Compound	Space group	System	measured	Theory	Remark	Surface energy γ [J/m^2]
Pb2SSe(11-20) slab	R-3m	8.5 Å thin film	-	DFT (LDA)	doubtful: it includes the strain energy of another functional's geometry	0.4
hcp Ag(0001) slab	P6_3/mmc	9.5 Å thin film	Ag (Fm-3m): mean surface energy = 1.14 J/m² (crystal-vapour)	vdW-DF-C09	-	1.3